Computed values

PET-OMAD-S (machine-learned potential) gives Pt2AuZn3 (P4/mmm) a ΔEf of -0.46 eV per atom.
HSE06 predicts that rhombohedral mercuric fluorosilicate (HgSiF6) (R-3) has a ΔEf of -2.65 eV per atom.
SOGGA predicts that monoclinic Na4 Ni3 Pd3 (Cm) has a ΔEf of 0.33 eV per atom.
rev-vdW-DF2 predicts that hexagonal Al1 C4 Mo6 Ru1 (P-6m2) (remark: doubtful: it includes the strain energy of another functional's geometry) has a ΔEf of -0.03 eV per atom.
PBEsol gives tetragonal As1 Ge1 Ti1 (P4/nmm) a ΔEf of -0.63 eV per atom.
HSE06 predicts that Cu3Ag (I4/mmm) has a ΔEf of 0.07 eV per atom.
HSE06+D3(BJ) predicts that Zr4Te3Se (I4mm) has a ΔEf of -1.21 eV per atom.
PET-OMat-S (machine-learned potential) gives tetragonal Cu1 In1 Pt2 (I4/mmm) a ΔEf of -0.37 eV per atom.
LDA gives rhombohedral Al6 As1 B1 P6 (R3m) (remark: doubtful: it includes the strain energy of another functional's geometry) a ΔEf of -0.42 eV per atom.
SevenNet-l3i5+D3(BJ) (machine-learned potential) predicts that triclinic Sb2 Se5 Sn1 (P1) has a ΔEf of -0.18 eV per atom.
r2SCAN-L gives orthorhombic Ag1 Al2 Cu1 Ni4 (Cmmm) a ΔEf of -0.26 eV per atom.
BLYP predicts that BeZn3S4 (I-42m) (remark: doubtful: it includes the strain energy of another functional's geometry) has a ΔEf of -0.91 eV per atom.
optB88-vdW predicts that tetragonal Mg1 Na1 P1 (P4/nmm) has a ΔEf of -0.73 eV per atom.
MACE-MPA-0 (machine-learned potential) gives monoclinic Mg1 Pb2 Se6 Sn3 (C2/m) a ΔEf of -0.59 eV per atom.
rSCAN gives tetragonal Pd5 Se1 Zn1 (P4/mmm) (remark: doubtful: it includes the strain energy of another functional's geometry) a ΔEf of -0.34 eV per atom.
PBEsol gives trigonal Ag2 Fr1 Rb1 Te2 (P-3m1) a ΔEf of -0.60 eV per atom.
PBEsol predicts that trigonal O6 Os2 Sr1 (P-31m) has a ΔEf of -1.53 eV per atom.
r2SCAN gives monoclinic Ag2 Cd1 Ge1 S2 Se2 (C2) a ΔEf of -0.41 eV per atom.
LDA gives hexagonal Ba1 O3 Pd1 (P63mc) (remark: doubtful: it includes the strain energy of another functional's geometry) a ΔEf of -1.76 eV per atom.
PBEsol gives orthorhombic Al1 As4 Ga2 In1 (Pmm2) a ΔEf of -0.30 eV per atom.
r2SCAN gives tetragonal Ru2 V1 Zn1 (P4/mmm) a ΔEf of -0.30 eV per atom.
SevenNet-l3i5 (machine-learned potential) gives LaPtGe2Si (I4mm) a ΔEf of -0.77 eV per atom.
r2SCAN+SOC gives HfNbN2 (P-6m2) (3 + 3 superlattice) (remark: doubtful: it includes the strain energy of another functional's geometry) a ΔEf of -1.62 eV per atom.
PET-MAD-S 1.6 (machine-learned potential) gives monoclinic La1 S1 Te3 Tl2 Y1 (Pm) a ΔEf of -1.42 eV per atom.
LDA predicts that monoclinic Mo1 S8 Sn1 Ti1 V1 (P2/m) (remark: doubtful: it includes the strain energy of another functional's geometry) has a ΔEf of -0.82 eV per atom.
Experimentally, MgAl2O4 (Fd-3m) has a formation enthalpy of -2299.9 kJ/mol (spinel). HSE06 predicts that magnesium aluminium oxide spinel (Fd-3m) (remark: doubtful: it includes the strain energy of another functional's geometry) has a ΔEf of -3.15 eV per atom.
HSE06 predicts that cubic aluminum orthotantalate (AlTaO4) (F-43m) (remark: doubtful: it includes the strain energy of another functional's geometry) has a ΔEf of -2.99 eV per atom.
PBEsol predicts that orthorhombic As1 Ca2 Mg1 Sb1 (Cmc21) has a ΔEf of -0.97 eV per atom.
LDA predicts that orthorhombic Al4 As1 N2 P1 (Pmm2) has a ΔEf of -0.81 eV per atom.
HSE06 predicts that tetragonal Cu2 V3 (I4/mmm) has a ΔEf of 0.04 eV per atom.
r2SCAN-L gives tetragonal As1 Mg1 Na1 O4 (I-4) a ΔEf of -1.99 eV per atom.
PET-OMAD-S (machine-learned potential) gives Cd3HgS2Te2 (R3m) a ΔEf of -0.39 eV per atom.